Simulation summary

According to DFT-r2SCAN, orthorhombic UAl₄ intermetallic (Imma) has a single-crystal elastic constant C44 of 53.9 GPa, a single-crystal elastic constant C55 of 69.6 GPa and a single-crystal elastic constant C66 of 74.0 GPa.
At the DFT-r2SCAN level, tetragonal Cu₂MgGeSe₄ (I-42m) shows a single-crystal elastic constant C11 of 85.2 GPa, a single-crystal elastic constant C12 of 55.4 GPa, a single-crystal elastic constant C13 of 52.1 GPa, a single-crystal elastic constant C33 of 80.3 GPa, a single-crystal elastic constant C44 of 34.6 GPa and a single-crystal elastic constant C66 of 35.8 GPa.
At the DFT-r2SCAN level, triclinic K₄Eu₂UGe₄O₁₆ (P-1) shows a single-crystal elastic constant C11 of 124 GPa, a single-crystal elastic constant C12 of 50.5 GPa, a single-crystal elastic constant C13 of 36.2 GPa, a single-crystal elastic constant C22 of 123 GPa, a single-crystal elastic constant C23 of 39.5 GPa and a single-crystal elastic constant C33 of 108 GPa.
At the DFT-r2SCAN level, monoclinic Zr₂Au₆Zn intermetallic (C2/m) shows a single-crystal elastic constant C46 of 4.0 GPa.